Formula & Space group & System & Functional & Remark & Result \\
\hline
In$_{7}$AlP$_{2}$Sb$_{6}$ & No. 6 & Hf$_{In}$ (site 3 of 7), 1 in 14 & r2SCAN & doubtful & energy of substitution 0.69 eV \\
KCN & Cc & (010) surface, 6.5 Å film & r2SCAN & - & E$_{vac}$ − E$_{CBM}$ 0.64 eV \\
Fe$_{2}$Pt$_{3}$ & No. 43 & - & HSEsol & - & net spin moment 1.62 μB/atom \\
Ru4Cu3O12 & Im-3 & Sn substituting for Ru, 25% Sn & HSE06 & - & DOS near E$_{F}$ (about ±0.4 eV) 0.168 states/eV per atom \\